DFT results

r²SCAN, of the electrons alone predicts that Pd2TeCl2 (C2/c, no. 15) has a refractive index of 3.268 and a Δn of 1.047.

r²SCAN predicts that Cd3Sr (P63/mmc, no. 194) has an average volume per atom of 27.6 Å3/atom.

r²SCAN+rVV10 gives CrInBr3 (C2/c, no. 15) an average volume per atom of 29.0 Å3/atom.

HSE06 predicts that BiCsGe2O6 (Pm, no. 6) has a calculated minimum direct band gap of 4.78 eV.